DFT results

Within RPA@PBEsol, MoPtPdCu in F-43m (remark: doubtful: it includes the strain energy of another functional's geometry) is found to have an E<sub>f</sub> of 0.04 eV per atom.